With RPBE ΔSCF on r²SCAN+rVV10 geometries, we obtain for a surface Ti atom (bonded to 5 N, and to Al of the adsorbate; 0.1 Å below the adsorbate-free surface's top heavy atom) beside the adsorbed product of the step AlMe2Cl → AlMeCl* + Me* on clean TiN(100) surface (adsorbate coverage of 0.86 per nm²) (remark: its lab check passed, but had no case like this; the program warned about the relaxation's electronic state; its calibration, in a metal, may not carry over; the product may have lower forms) an EB(Ti 2p3/2) (EF = 0, calibrated to one experimental line) of 454.61 eV. Calculations on a surface Ti atom (bonded to 5 O, and to N of the adsorbate; 1.2 Å below the adsorbate-free surface's top heavy atom; one of 2 alike) beside reacted Hf(NMe2)4 (split into C6H18HfN3 (on O and Ti) and C2H6N (on Ti)) on clean rutile TiO2(110) (adsorbate coverage of 0.87 per nm²) with HSE06 ΔSCF on r²SCAN+rVV10 geometries (remark: its lab check passed, but had no case like this; its calibration, in a metal, may not carry over; other products may be lower; less sure, as electrons probably drifted into a level that the hole pulls down; less sure for a transition metal in a compound) yield a Ti 2p3/2 core-level binding energy (CLBE, from the surface's pre-adsorption vacuum level, aligned to one measured peak) of 464.15 eV.